Calculated properties

Q: What does r2SCAN meta-GGA give for tetragonal AuBr₆Cs₂Cu [#139]?
A: The E_form is -1.20 eV/atom.

Q: What does PET-MAD-S 1.6 (machine-learned potential) give for Sr6Hg4SnGe3 [C2]?
A: The E_form is -0.59 eV/atom.

Task: estimate the r2SCAN meta-GGA result for monoclinic Cs₃Ho₂Se₆Y [#12] (remark: not the ground state; doubtful: it includes the strain energy of another functional's geometry).
Answer: E_form -2.04 eV/atom

Task: estimate the r2SCAN meta-GGA result for orthorhombic GeNbPt [#62].
Answer: E_form -0.58 eV/atom

Q: What does DFT-LDA give for rhombohedral CoNi₅Pd₂ [#160] (remark: doubtful: it includes the strain energy of another functional's geometry)?
A: The E_form is 0.10 eV/atom.

Q: What does PET-OMat-S (machine-learned potential) give for tetragonal BaCuGa₂Pd [#129]?
A: The E_form is -0.44 eV/atom.

Q: What does MACE-MPA-0 (machine-learned potential) give for triclinic ordered Sn₀.₂₅Si₀.₇₅ [#1]?
A: The E_form is 0.28 eV/atom.

Task: estimate the r2SCAN-L result for tetragonal ordered Hf₀.₅Zr₂.₅Ru₂ [#123] (remark: doubtful: it includes the strain energy of another functional's geometry).
Answer: E_form -0.53 eV/atom